GaAlP2 (P-4m2, #115), at p = 3 GPa
functional: DFT-PBEsol
remark: without LO-TO splitting
top optical phonon: 453 cm⁻¹

MgRuGa (Pmmm, #47)
functional: DFT-HSE06
remark: without LO-TO splitting
top optical phonon: 313 cm⁻¹

La2InCd (P4/mmm, #123)
functional: HISS
remark: without LO-TO splitting
top optical phonon: 107 cm⁻¹

SnGe8Pb3 (Pmm2, #25), at p = 1 GPa
functional: DFT-PBEsol
remark: without LO-TO splitting
top optical phonon: 253 cm⁻¹

CaPb2SnTe4 (P2/m, #10), [001] axis strained uniaxially by +1.2%
functional: DFT-r2SCAN
remark: without LO-TO splitting
top optical phonon: 167 cm⁻¹

Al2B3P4N (R3m, #160)
functional: DFT-r2SCAN
remark: without LO-TO splitting
top optical phonon: 967 cm⁻¹

L12 VRh3, [001] axis strained uniaxially by -1.2%
functional: HISS
remark: without LO-TO splitting
top optical phonon: 266 cm⁻¹

Cd3Hg2Se5 (R3m)
functional: DFT-PBEsol
remark: without LO-TO splitting
top optical phonon: 190 cm⁻¹

InFeB2O6 (R-3)
functional: PET-OMat-S (machine-learned potential)
remark: not the ground state; without LO-TO splitting
top optical phonon: 1193 cm⁻¹

Zn2Ge (Fm-3m, #225)
functional: DFT (LDA)
remark: without LO-TO splitting
top optical phonon: 174 cm⁻¹

Ta2Ti3C2N3 (P3m1, #156)
functional: SevenNet-l3i5 (machine-learned potential)
remark: without LO-TO splitting
top optical phonon: 704 cm⁻¹

Pb4Se2STe (Cm, #8), [001] axis strained uniaxially by +1%
functional: DFT-r2SCAN
remark: without LO-TO splitting
top optical phonon: 170 cm⁻¹

Ta2NbWS6 (R3, #146)
functional: DFT-r2SCAN
remark: without LO-TO splitting
top optical phonon: 442 cm⁻¹

TlNbO4 (P2/c, #13)
functional: DFT-PBEsol
remark: without LO-TO splitting
top optical phonon: 756 cm⁻¹

BaAu2Bi2 (P21/m)
functional: DFT-PBEsol
remark: without LO-TO splitting
top optical phonon: 125 cm⁻¹

Fe6ZnGe (P4/mmm, #123), -0.8% equibiaxial strain in (001)
functional: DFT-r2SCAN
remark: without LO-TO splitting
top optical phonon: 311 cm⁻¹